Ni2AuAl in P4/mmm by r2SCAN -> total magnetic moment per atom 0.00 Bohr magnetons per atom
TiPaAcBaO$_6$ in R3 by r2SCAN -> total magnetic moment per atom 0.20 Bohr magnetons per atom
Be$_2$Co$_3$P in P2$_1$2$_1$2$_1$ by r2SCAN -> total magnetic moment per atom 0.36 Bohr magnetons per atom
LiMgP in P-43m by r2SCANh -> total magnetic moment per atom 0.00 Bohr magnetons per atom
Rh2TaSbO8 in Cmm2 by r2SCAN -> total magnetic moment per atom 0.00 Bohr magnetons per atom
rubidium hexafluorotantalate(V) in R$\bar{3}$m by PBE -> total magnetic moment per atom 0.00 Bohr magnetons per atom
CuYS$_2$ in P2$_1$/c by PBE -> total magnetic moment per atom 0.00 Bohr magnetons per atom
ScCrFeSi2 in Cmme by r2SCAN -> total magnetic moment per atom 0.00 Bohr magnetons per atom
FeCuLaSrO$_5$ in Pmmm by r2SCAN+U -> total magnetic moment per atom 0.00 Bohr magnetons per atom
CuNdBaSe$_3$ in Cmcm by PBE (remark: 4f moments left out) -> total magnetic moment per atom 0.00 Bohr magnetons per atom
L12 Fe3Ga in Pm-3m by r2SCAN -> total magnetic moment per atom 1.81 Bohr magnetons per atom
CrFeBr$_6$ in Fdd2 by r2SCAN+rVV10 -> total magnetic moment per atom 0.25 Bohr magnetons per atom
VNa$_4$O$_4$Cl in P$\bar{1}$ by PBE -> total magnetic moment per atom 0.00 Bohr magnetons per atom
ScCuRaSe$_2$S in Cmcm by HSE06 -> total magnetic moment per atom 0.00 Bohr magnetons per atom
V$_5$B$_2$Sb in I4/mcm by r2SCAN -> total magnetic moment per atom 0.00 Bohr magnetons per atom
potassium tetrafluoroaurate(III) in P4/mcc by r2SCAN -> total magnetic moment per atom 0.00 Bohr magnetons per atom
PtMgSi in P2$_1$/c by r2SCAN -> total magnetic moment per atom 0.00 Bohr magnetons per atom
Mo$_2$Rb$_3$I$_9$ in R3m by r2SCAN+rVV10 -> total magnetic moment per atom 0.43 Bohr magnetons per atom
Mn3AuO6 in P2/m by r2SCAN+U -> total magnetic moment per atom 1.00 Bohr magnetons per atom
P$_3$O$_5$F$_3$ in Cm by r2SCAN+D4 -> total magnetic moment per atom 0.00 Bohr magnetons per atom
Ir$_6$NiY$_2$ in R$\bar{3}$m by r2SCAN -> total magnetic moment per atom 0.00 Bohr magnetons per atom
Zr$_2$HfSi$_3$O$_{12}$ in I4$_1$/amd by r2SCAN -> total magnetic moment per atom 0.00 Bohr magnetons per atom
LiRbO in P4/nmm by r2SCAN -> total magnetic moment per atom 0.00 Bohr magnetons per atom
Lu2Ni2Al in Immm by r2SCAN -> total magnetic moment per atom 0.00 Bohr magnetons per atom
Li2B2S5 in Cmcm by PBE -> total magnetic moment per atom 0.00 Bohr magnetons per atom
Li$_5$NBr$_2$ in Immm by r2SCAN -> total magnetic moment per atom 0.00 Bohr magnetons per atom
Cs2Pt in Pnma by r2SCAN+rVV10 -> total magnetic moment per atom 0.00 Bohr magnetons per atom
beryllium difluoride in I$\bar{4}$3m by r2SCAN+rVV10 -> total magnetic moment per atom 0.00 Bohr magnetons per atom
copper aluminium disulphide in Pna2$_1$ by r2SCAN -> total magnetic moment per atom 0.00 Bohr magnetons per atom
Fe$_{10}$Mn$_{10}$B$_{19}$ in P1 by r2SCAN -> total magnetic moment per atom 1.04 Bohr magnetons per atom
NbMoF8 in Cmmm by r2SCAN+U -> total magnetic moment per atom 0.00 Bohr magnetons per atom
HgCu$_2$SiS$_4$ in I$\bar{4}$ by r2SCAN+rVV10 -> total magnetic moment per atom 0.00 Bohr magnetons per atom